Computed values

Formula, System, Functional, Remark, Ead (negative values indicate attraction to the surface) [eV]
"SbCl3/α-cristobalite SiO2(101), single-silanol density 4.9 nm⁻²", molecularly adsorbed at 0.61 per nm², ωB97M-V//r2SCAN+rVV10, the same calculation in r2SCAN+rVV10 missed its lab check, -0.69